Computed values

optB88-vdW//rev-vdW-DF2 predicts that the reaction cyclo[C(CH2CH3)CHCH(O)CHCH]* + O* → cyclo[C(CHCH3)CHCH(O)CHCH]* + OH* on Ru(10-11) (remark: the same calculation in rev-vdW-DF2 missed its lab check) has an Ea relative to separately adsorbed reactants of 1.31 eV.
RPBE//rev-vdW-DF2 predicts that the reaction MoBr4* + Si* → MoBr3* + SiBr* on Mo(110) (remark: the barrier may be far too high, as the path may not begin at the reactant's lowest pose; only an estimate, as no saddle converged; a reactant or product has no intact minimum) has an Ea relative to separately adsorbed reactants of 1.52 eV.